First-principles data

When iron(III) telluride (Fe2Te3) (R-3) is calculated with SevenNet-0 (machine-learned potential), the shear modulus (Hill average) is 28.25 GPa, the Young's modulus (Hill average) is 75.60 GPa, the elastic constant C11 is 117.1 GPa, the elastic constant C12 is 52.01 GPa, the elastic constant C13 is 66.25 GPa and the elastic constant C33 is 97.61 GPa.

We ran HSE12s on Cd2MgSSe2 (P-3m1) and found that its calculated smallest direct gap is 2.090 eV and its median energy of the optical transitions is 5.734 eV.